{"compound": "amorphous Mo80C20", "system": "melt-quenched", "method": "PBEsol", "remark": "a learned potential made the glass", "mass-to-volume ratio m/V [g cm⁻³]": 9.63}
{"compound": "Si(001)-(2×1)-H surface with the in-plane lattice strained −3.0% from its unstrained value", "system": "reaction H* + H* → H2(g) (recombinative desorption) at the two atoms of one dimer (Si-H and Si-H), 2.22 nm² surface cell", "method": "transition-state theory on rev-vdW-DF2//r²SCAN+rVV10", "remark": "r2SCAN+rVV10 missed its lab check on barriers", "log10 of the rate coefficient for crossing the barrier, in s⁻¹, at 400 °C": -5.0, "log10 of the rate coefficient for crossing the barrier, in s⁻¹, at 600 °C": -0.7, "log10 of the rate coefficient for crossing the barrier, in s⁻¹, at 800 °C": 1.9, "log10 of the rate coefficient for crossing the barrier, in s⁻¹, at 1000 °C": 3.7}
{"compound": "O interstitial near the o-HfO₂(100)/a-SiO₂ interface", "system": "6.2 Å into the amorphous SiO2 from interface 2, bonded to 2 Si at charge 0, bonded to 2 Si at charge -2, Fermi level at the VBM of orthorhombic HfO2, against O2 molecules", "method": "HISS", "remark": "one site in one model; not checked against measurements", "E_form(q = 0) [eV]": 1.88}
{"compound": "H in place of O at the 180° domain wall on (010) in polar orthorhombic (Pca21) HfO2", "system": "with the tetragonal pattern reversed and the polar layers in register, which is locally Pbca, charge +1, defect at (0.25, 0.25, 0.25) of the non-polar parent's cell, 4-fold O site, one defect per 53 Å² of wall, wall moving with oxygen crossing the cation plane", "method": "HSE06 on r²SCAN+rVV10 geometries", "remark": "not checked against measurements; uncorrected for its images' field, which can attract the wall", "energy barrier for the DW to step through the point defect, easy direction of motion [eV]": 1.107, "harder-direction activation barrier for a domain-wall step across the defect [eV]": 1.152, "Ea for domain-wall motion past the defect (overall, easy direction) [eV]": 1.177, "overall migration barrier of the domain wall past the defect in the harder direction [eV]": 1.177}
{"compound": "antipolar orthorhombic (Pbca) ZrO2 with Te on 3.12% of the cation sites", "system": "stress-free, one quasi-random Zr31TeO64 cell", "method": "r²SCAN+rVV10", "remark": "not checked against measurements", "total energy relative to the ferroelectric orthorhombic phase (Pca21) [meV per formula unit]": -9.2}
{"compound": "complex of one oxygen vacancy and 2 hydrogen atoms near the a-SiO₂/a-InGaZnO₄ interface", "system": "0.8 Å from interface 1 on the amorphous InGaZnO₄ side", "method": "HISS", "remark": "one site in one model; a lower structure may be missing; the passivant doesn't stay bonded at the defect; includes a wider rearrangement of the stack; an unsure charge correction; its depth differs with its charge; not checked against measurements", "passivation reaction energy referenced to H₂ molecules, with the Fermi level at mid-gap of amorphous InGaZnO₄ (negative = exothermic) [eV]": -4.40}
{"compound": "SiMe3(NMe2) adsorbed on amorphous InGaZnO4 with 6.9 OH per nm²", "system": "coverage 0.86 × 10¹⁴ cm⁻², molecular state", "method": "r²SCAN+rVV10", "remark": "one small patch, and a learned potential made the glass; the surface is metastable, as it has a lower form", "shortest hydrogen bond donated by surface O-H groups, H···N distance [Å]": 1.64, "largest Δr(Si–N) upon adsorption [Å]": 0.041, "largest Δr(C–N) upon adsorption [Å]": 0.019, "largest Δr(Si–C) upon adsorption [Å]": -0.012}
{"compound": "clean NiAl(110)", "system": "Si atom (in Br3Si; bonded to 3 Br, and to Ni of the surface) of reacted SiBr4 (split into Br3Si (on Al and Ni) and Br (on Al and Ni)), areal coverage of 1.08 per square nanometer", "method": "RPBE ΔSCF on r²SCAN+rVV10 geometries", "remark": "its lab check passed, but had no case like this; other products may be lower", "Si 2p3/2 XPS peak position on a Fermi-referenced binding-energy scale calibrated with one measured line [eV]": 101.26}
{"compound": "Ir", "space_group": "Fm3̄m", "system": "triaxial tension, σ1 = σ2 = σ3", "method": "r2SCAN", "minimum phonon frequency over q-points commensurate with a small supercell at an average linear strain of 6% (excluding acoustic modes at Γ, imaginary given as negative) [THz]": 1.17}
{"compound": "a Si dangling bond (backed by two Si and one O) near the interface of SiO2 on Si0.75Ge0.25(001) strained to Si", "system": "0.7 Å into the Si0.75Ge0.25 from interface 2, total charge 0, reaction: Si• + H2O → Si-OH + H", "method": "LC-ωPBE", "remark": "one path at one site in one model; the released atom ends up bonded, not free; an end point may not be fully relaxed; the path dips below its start; not checked against measurements", "reaction energy [eV]": -1.02}
{"compound": "O interstitial at the asymmetric 77° (9 5̄ 4̄ 3̄)/(3̄ 8 5̄ 7̄) grain boundary in hcp Ru", "system": "ML-potential energy ranking 73 of 116 (1 = lowest energy), solute loading 1.09 atoms per nm²", "method": "PBEsol", "remark": "not checked against measurements", "energy change on moving the solute from its most stable site in bulk Ru to this site (negative if bound) [eV]": -0.57}
{"compound": "methylated a-SiO₂ (SiOCH model) with 2.8 Si-CH₃ and 1.4 OH per nm²", "system": "reaction C3H9Si* + NH3 → C3H11NSi + H* at a full inhibitor layer of (dimethylamino)trimethylsilane (bound by SiMe3(NMe2) + H* → SiC3H9* + C2H7N; 0.7 per nm²), 1.45 nm² supercell", "method": "rev-vdW-DF2//r²SCAN+rVV10", "remark": "r2SCAN+rVV10 missed its lab check on layers' densities and losses; one patch of a glass that a learned potential made; the slab may have a lower form", "barrier height measured from the adsorbed state [eV]": 1.33, "ETS relative to the separated reactants [eV]": 0.97, "reaction energy from the separated reactants to the adsorbed products [eV]": 0.13, "overall reaction energy, separated reactants to separated products [eV]": 0.96, "reaction energy for desorption of the gaseous product [eV]": 0.83}